GdCoSi3 (I4mm) was studied in GGA-PBEsol, where its net magnetization equals 1.4 μB/atom.
A neutral vacant Mn site (Va<sub>Mn</sub>) in C<sub>6</sub>FeMn<sub>2</sub>N<sub>6</sub> (P-31m, No. 162) (30-atom simulation cell) was studied in GGA-PBEsol, where its mean outward displacement of first-shell atoms from the defect site equals 0.333 Å and its largest atomic shift in the host crystal equals 0.445 Å.
Ag<sub>4</sub>Zr (C2/m, No. 12) was studied in HSE06 hybrid DFT, where its theoretical E<sub>g</sub> equals 0.0 eV.
Within HSE06 hybrid DFT, Ca6La3Al2GaN3 (C2/m) is found to have a theoretical E<sub>g</sub> of 0.0 eV.
An Al dopant on a Co site (Al<sub>Co</sub>) (site 3 of 4) in Co<sub>4</sub>Cu<sub>3</sub>Ni<sub>3</sub> (P3m1, No. 156) (dopant: Al, 8.33%) was studied in GGA-PBEsol, where its density of states within about 0.4 eV of the Fermi energy equals 1.031 states/eV per atom, its DOS spin polarization near E<sub>F</sub> equals -56.44 %, its total magnetic moment per cell equals 20.97 μ_B and its maximum spin magnetic moment on a single atom equals 1.649 μ_B.
Within r²SCAN+rVV10, the (1 0 0) facet of Mn<sub>2</sub>Zn<sub>5</sub> (C2/c, No. 15) (11.7 Å thin film) (remark: not the ground state; doubtful: it includes the strain energy of another functional's geometry) is found to have a surface energy of 1.4 J/m^2.
Within optPBE-vdW, Bi<sub>2</sub>O<sub>6</sub>Zn (P-31m, No. 162) (remark: doubtful: it includes the strain energy of another functional's geometry) is found to have a ΔH<sub>f</sub> of -1.0 eV/atom.
Within r2SCAN meta-GGA, Sb substituting for Ti in TiCr2 (Fd-3m) (12.5% Sb) is found to have a density of states within about 0.4 eV of the Fermi energy of 0.601 states/eV per atom.